Computed values

1. rhombohedral La₂NiCdO₆ (#146), ordered R3 structure with 43% unlike-atom pairs: LDA (VWN) (remark: doubtful: it includes the strain energy of another functional's geometry) energy difference ΔE with respect to the R-3 arrangement having 57% dissimilar-atom pairs 86.51 meV/atom